Q: What does G0W0@ωB97X-D3(BJ)//ωB97X-D3(BJ) give for gaseous ZrCp(NH2)2 (name: diamido(cyclopentadienyl)zirconium) (remark: not checked against measurements)?
A: The binding energy of occupied level 1, counted from the highest, with levels of like energy grouped is 5.6 eV, the binding energy of occupied level 2, counted from the highest, with levels of like energy grouped is 8.9 eV, the binding energy of occupied level 3, counted from the highest, with levels of like energy grouped is 9.0 eV, the binding energy of occupied level 4, counted from the highest, with levels of like energy grouped is 9.3 eV, the binding energy of occupied level 5, counted from the highest, with levels of like energy grouped is 12.2 eV and the binding energy of occupied level 6, counted from the highest, with levels of like energy grouped is 13.1 eV.

Q: What does HSE06 on r2SCAN geometries give for an O atom (bonded to 2 Ga and 1 Zn; 3.12 Å from the defect) at an O vacancy with one H 2.8 Å away (charge -1; as H on metal; the missing O was bonded to 2 Ga and 1 Zn; the metals nearest to the vacant site are Ga at 1.5 Å, Ga at 1.5 Å, Zn at 2.6 Å, Ga at 3.5 Å and Zn at 3.5 Å) in amorphous GaZnO_x (Ga/Zn = 2/1) (remark: such values missed their lab check; a learned potential made the glass; metals trap two of the electrons)?
A: The C_Q(¹⁷O) is 6.85 MHz.

Task: estimate the DFT (r2SCAN) result for Sn_Zr in a-Ru50Zr50 (mean of the per-site values) (remark: not checked against measurements; a learned potential made the glass; only 1 site gave a value).
Answer: site-substitution energy against elemental bulk Sn and Zr 0.56 eV

Q: What does optB88-vdW//rev-vdW-DF2 give for AlH(CH3)2(ads) on (Al,Co)-terminated CoAl(110) with Cl preadsorbed at 6.6 nm⁻² (surface cell area 0.91 nm²) (remark: the same calculation in rev-vdW-DF2 missed its lab check on clean surfaces)?
A: The E_ads (negative if bound) is -1.99 eV.

Task: estimate the DFT (r2SCAN) result for an ordered alloy with Os on 1 of 16 Cu sites in Cu [Fm-3m] (neutral Cu15Os cell of symmetry Im-3m, in tension along [110], other stresses relaxed) (remark: run without spin, though a magnetic state lies lower at the highest stress).
Answer: transverse strain along [001] at 10% tensile strain -12.2 %

Q: What does binary-encounter-Bethe (BEB) theory on G0W0 levels//ωB97X-D3(BJ) give for gaseous WHF2 (name: difluorohydridotungsten) (remark: not checked against measurements; a ground state's spin is unsure)?
A: The total cross section for ionization by electron impact at 70 eV is 7.97 Å², the total cross section for ionization by electron impact at 100 eV is 8.06 Å², the total cross section for ionization by electron impact at 200 eV is 6.86 Å², the total cross section for ionization by electron impact at 500 eV is 4.30 Å² and the total cross section for ionization by electron impact at 1000 eV is 2.68 Å².

Task: estimate the PBEsol ΔSCF on r2SCAN+rVV10 geometries result for a Si atom (bonded to N and 3 C) of intact adsorbed trimethyl(pyrrolidino)silane on hydroxylated anatase TiO2(001) surface (4.7 terminal OH/nm²) (areal coverage of 0.78 per square nanometer) (remark: its lab check passed, but had no case like this; the real surface's full reconstruction is left out; at best metastable, as a reacted form is lower).
Answer: E_B(Si 2p3/2) (adsorbate-free surface E_vac = 0, calibrated to one experimental line) 105.83 eV

Q: What does DD-r2SCAN give for a complex of Fe substituting for Ga and a N interstitial in α-gallium(III) nitride (total spin moment of 4 μB in the 0 charge state and 3 μB in the -1 charge state) (remark: such values missed their lab check)?
A: The emission linewidth at 0 K for hole capture by the -1 charge state is 0.37 eV.

Task: estimate the hybrid DFT (HSE06) result for a complex of Ca substituting for Zr and N substituting for O in m-zirconium dioxide (charge +2, spin 1/2, on the O site with 3 Zr at a mean 2.09 Å, about C1 symmetry, nucleus: Ca with 6 O at 2.17 to 2.37 Å and 1 N at 2.94 Å, part of the defect, 2.94 Å from the atom with the most spin).
Answer: calcium-43 NQCC -3.19 MHz, asymmetry parameter η 0.57 and ∫(ρ↑ − ρ↓) dV over the atom's Voronoi cell -0.001 electrons

Task: estimate the CCSD(T)//ωB97X-D3(BJ) result for the vapor-phase conversion of RuCl2(CO)2 into RuHCl2I(CO)2 via HI oxidative addition (remark: the same calculation in ωB97M-V missed its lab check on activation energies; one step's saddle wasn't found in DFT; its basis overbinds saddles with such heavy atoms, so the barrier is probably too low).
Answer: singlet TS enthalpy at 298 K with respect to the isolated reactants (step 1 of 2) 55.2 kJ mol⁻¹

Q: What does r2SCAN molecular dynamics give for one impact of a neutral 75 eV Ar atom on Si(100)-(2×1), with one Br on each dimer atom (incident along the normal, aimed at a point 0.1 Å from the highest Si atom, on a line that passes 0.77 Å from Br 2.1 Å above the top and 0.10 Å from Si at the top, slab at 0 K, depths below the host's highest atom, negative above it) (remark: the total energy wasn't well conserved; one trajectory, not a mean)?
A: The E_k(projectile) at t = 0.7 fs is 75.01 eV, the E_k(projectile) at t = 4.1 fs is 74.97 eV, the E_k(projectile) at t = 7.5 fs is 74.28 eV, the E_k(projectile) at t = 11 fs is 69.64 eV, the E_k(projectile) at t = 14.7 fs is 49.70 eV and the E_k(projectile) at t = 17.4 fs is 29.42 eV.

Q: What does optB86b-vdW on r2SCAN geometries give for Ta impurity in purple gold (AuAl2) [Fm-3m] (rich limits from the elemental reference phases or the onset of spontaneous vacancy formation, neglecting secondary compound phases) (remark: the same calculation in r2SCAN missed its lab check)?
A: The activation energy for Al-vacancy-mediated diffusion at equilibrium under Au-rich conditions, referenced to the most stable site is 2.13 eV and the equilibrium E_a for Al-vacancy-assisted diffusion from the ground-state site, Al-rich is 2.79 eV.

Task: estimate the r2SCAN+rVV10 result for wurtzite AlN co-doped with Mg (8.33% of cation sites) and Si (8.33% of cation sites) ((0001) thin film, -2% epitaxial strain, one Al40Mg4Si4N48 SQS supercell, lowest unconstrained path found for ferroelectric switching of 48 f.u.) (remark: not checked against measurements).
Answer: polarization switching barrier 90.0 meV per formula unit

Task: estimate the RPBE on rescaled r2SCAN geometries result for Cl trapped at a vacancy of Nb in NbB2 [P6/mmm] (Cl next to 10 B and 2 Nb, including the vacancy's formation, Cl taken from HCl with release of H2, removed Nb referred to the pure element) (remark: not checked against measurements; the real crystal is probably full of vacancies, unlike this ideal one).
Answer: solution energy without ZPE correction 8.53 eV and ΔE_sol (with r2SCAN ZPE correction) 8.53 eV

Q: What does DFT-PBEsol give for a complex of C substituting for N and the N vacancy in cubic boron nitride (ground-state configuration along the migration path) (remark: not checked against measurements)?
A: The minimum principal component of the elastic dipole tensor for q = 0 (positive = expansive) is 0.1 eV, the intermediate eigenvalue of the elastic dipole tensor in charge state 0 (positive for lattice expansion) is 1.1 eV and the highest principal component of the elastic dipole tensor, P_max (charge state 0, positive for expansion of the host) is 3.8 eV.

Q: What does harmonic transition-state theory on optB88-vdW//rev-vdW-DF2 give for the surface reaction MoOCl4* → MoCl4* + O* on silicon-terminated tetragonal MoSi2(112) precovered with 3.2 N(CH3)2/nm² (surface cell area 1.24 nm²) (remark: the same calculation in rev-vdW-DF2 missed its lab check on clean surfaces' barriers; only an estimate, as no saddle converged; may be too fast, as any rise to the separated fragments isn't counted)?
A: The log10 of the forward rate coefficient in s⁻¹ at 200 °C is 12.3, the log10 of the forward rate coefficient in s⁻¹ at 300 °C is 12.2, the log10 of the forward rate coefficient in s⁻¹ at 400 °C is 12.2 and the common logarithm of the reaction probability per surface collision from the gas phase at 300 °C, layer blocking not included is 0.0.